Calculated properties

formula & space group & case & theory & remark & result \\
\hline
Fe2HfB2 & I4/mmm & neutral interstitial O atom (O_i), relative to the pure elements, supercell of 40 atoms & vdW-DF2 & doubtful: it includes the strain energy of another functional's geometry & defect formation enthalpy ΔH_f 1.36 eV \\
NbTa5C6 & P-3m1 & neutral Ta-site vacancy (VTa) (site 2 of 3), 48-atom simulation cell & BEEF-vdW & - & density of states within about 0.4 eV of the Fermi energy 0.305 states/eV per atom \\
Sb4Se4TeS & C2/m & - & BEEF-vdW & - & formation energy per atom -0.21 eV atom⁻¹ \\
double perovskite InSr2SbO6 & - & neutral antisite In on the Sb sublattice (InSb), 40-atom simulation cell & r²SCAN & - & net spin magnetization integrated over the cell 2 μ_B; maximum site-projected spin moment 0.218 μ_B \\
LaIr2B2C & I4/mmm & (100) surface, 7.7 Å film & r²SCAN & - & specific surface energy 2.10 J/m2 \\
AgCuP2Se2 & Pmc2_1 & - & WC & - & calculated VBM–CBM gap 0.00 eV \\
BaSnO3 (barium stannate) & C2/c & - & BLYP & doubtful: it includes the strain energy of another functional's geometry & formation energy per atom -2.08 eV atom⁻¹ \\
Fe2MnB (110) surface & I-4 & 11.8 Å thin film & GGA-PBEsol & doubtful & WF 4.56 eV \\
Co3FeSc4 (100) surface & I4/mmm & 6.5 Å thin film & HSE & - & density of states within about 0.2 eV of the Fermi energy 0.457 states/eV per atom; maximum site-projected spin moment 2.773 μ_B \\
CaNaP (110) surface & F-43m & 14.2 Å thin film & sX-LDA & - & CBM depth below vacuum 2.73 eV \\
Hg2CdSTe2 (010) surface & Cmc2_1 & 7.7 Å thin film & HSE & - & ionization energy 5.69 eV \\
NbVFe2 & P4/mmm & Ti substituting for V, 1 in 8 & SevenNet-l3i5 (machine-learned potential) & doubtful: it relaxed to a cell whose proportions differ from the given one's by over 8% & ΔE_sub -0.43 eV \\
Cd2SSe & I-42d & (110) surface, 6.3 Å film & HSE & - & ionization energy 6.29 eV \\
Cu2Pd (001) surface & I4/mmm & 8.9 Å thin film & vdW-DF-cx & - & density of states within about 0.2 eV of the Fermi energy 0.319 states/eV per atom \\
ZrSHBr & - & neutral Zr-site vacancy (VZr) in a sheet, relative to the pure elements, supercell of 48 atoms & DFT-LDA & doubtful: it includes the strain energy of another functional's geometry & defect formation enthalpy ΔH_f 5.98 eV \\
AgZn3InS5 & P1 & Se substituting for S (site 2 of 10), 1 in 20 & PET-OMat-S (machine-learned potential) & - & ΔE_sub 0.23 eV \\
Al4Cu2Ni & I4/mmm & neutral antisite Al on the Ni sublattice (AlNi), relative to the pure elements, supercell of 28 atoms & PET-OMat-S (machine-learned potential) & - & defect formation enthalpy ΔH_f 2.23 eV \\
SnPb3S4 (010) surface & C2/m & 10.4 Å thin film & GGA-PBEsol & doubtful & WF 4.10 eV \\
PdHfSi & P-62m & - & r²SCAN & - & unit cell dimension a 6.588 Å; cell parameter along the c axis 3.855 Å; density ρ 10.76 g cm⁻³; mean nearest-neighbor separation 2.580 Å; shortest interatomic distance 2.492 Å \\
Zr2Sc2N3 & - & slab cut parallel to the (001) plane, ca. 11 Å thick, in the ordered crystal's own setting, outermost Zr sites occupied by Sn & GGA-PBEsol & - & WF 3.32 eV \\
RhCa2F8 (001) surface & C2/m & 12.7 Å thin film & HSE & - & CBM depth below vacuum 5.91 eV \\
TaRuRhGa & I-4m2 & - & r2SCAN+SOC & - & density of states within about 0.2 eV of the Fermi energy 0.271 states/eV per atom; mean Fermi speed 6.450 10⁵ m/s \\
Zr3Zn3N & Fd-3m & - & DFT-LDA & doubtful: it includes the strain energy of another functional's geometry & formation energy per atom -0.90 eV atom⁻¹ \\
Mo8W3Nb (010) surface & Cmmm & 14.1 Å thin film & r2SCAN+SOC & - & WF 4.06 eV \\